DFT results

Compound  Case  Method  Remark  Ionisation potential averaged over the two faces [eV]  Mean electron affinity of the two faces [eV]  Computed energy gap (counting any surface states) [eV]
a free-standing (011) film of 5 cation layers cut from antipolar orthorhombic (Pbca) ZrO2  indexed on a 10.1 × 5.3 × 5.1 Å cell, bare  one-shot HSE06 on r2SCAN+rVV10 orbitals and geometries  not checked against measurements; the k-mesh can miss a band edge  7.14  1.91  5.24